| Crystal | Symmetry | System | Method | ΔE_sub [eV] |
|---|---|---|---|---|
| CaRh4P3 | P4/mmm | Fe substituting for Rh, 1 in 16 | DFT-r2SCAN | 1.1 |
| C3GeSi4 | Pmn2_1, No. 31 | phosphorus at the carbon position (P_C) (site 1 of 3), site fraction 1/12 | DFT-PBEsol | 1.4 |
| Zr3Zn3N | Fd-3m | V substituting for Zr, 1 in 12 | DFT-PBEsol | 1.1 |
| Pd3Se4Tl2 | Fmmm, No. 69 | indium at the thallium position (In_Tl), site fraction 1/8 | PET-OMat-S (machine-learned potential) | 0.4 |